r²SCAN run on tetragonal MgRh₃Zn₄ (P4/mmm) finished: imaginary dielectric function ε2 (interband only) at 0.5 eV = 37, imaginary dielectric function ε2 (interband only) at 0.75 eV = 28, imaginary dielectric function ε2 (interband only) at 1 eV = 27, imaginary dielectric function ε2 (interband only) at 1.25 eV = 25, imaginary dielectric function ε2 (interband only) at 1.5 eV = 23, imaginary dielectric function ε2 (interband only) at 2 eV = 19